First-principles data

crystal & case & method & shortest Re-I distance (center to ligand) [Å] & longest Re-I distance (center to ligand) [Å] & smallest I-Re-I angle [degrees] & largest I-Re-I angle [degrees] \\
\hline
gaseous ReI5⁻ & quartet, anion of: rhenium pentaiodide & ωB97X-D3(BJ) & 2.548 & 2.634 & 89 & 163 \\